Simulation summary

r²SCAN predicts that Zr3Cu4Si4 (Immm) has a fraction of the positive contribution to thermal expansion canceled by modes with negative Grüneisen parameters at room temperature (r2SCAN) of 0.00 %, a direction-averaged CLTE at room temperature (full QHA with r2SCAN) of 10.6 ppm/K and a mean linear CTE mismatch with 21 × 10⁻⁶/K at room temperature (r2SCAN) of 10.9 ppm/K.